Computed values

According to r2SCAN, neutral antisite tellurium on the palladium sublattice (12-fold site) in a sheet of Pd5SnTe2 (calculated in a cell of 32 atoms) has an electron work function of 4.48 eV.
At the HSE06 level, tetragonal NbAu4(001) in I4/mmm, No. 139 (10.2 Å slab) (remark: doubtful) shows an electron work function of 5.02 eV.
According to HSE06, tetragonal TiPd2(001) in I4/mmm, No. 139 (17.2 Å slab) has an electron work function of 4.61 eV.
According to LDA, a (110)-oriented slab of MgZrPd2 (thickness ~9 Å, Ga replacing the outermost Mg atoms) has an electron work function of 4.01 eV.